α-In2Se3-type AlInSe3 monolayer ordered Se-Al-Se-In-Se upward, polar phase with the 4-coordinated metal on the bottom, coherent switching at fixed cell from the state with the 4-fold metal below and 6-fold above, s: path length over all atoms
functional: r2SCAN+rVV10
remark: not checked against measurements
E − E_start at s = 2.45 Å: 212.5 meV per 5-atom cell
E − E_start at s = 2.84 Å: 255.7 meV per 5-atom cell
E − E_start at s = 3.25 Å: 255.9 meV per 5-atom cell
E − E_start at s = 3.64 Å: 246.1 meV per 5-atom cell
E − E_start at s = 4 Å: 224.7 meV per 5-atom cell
E − E_start at s = 4.36 Å: 203.2 meV per 5-atom cell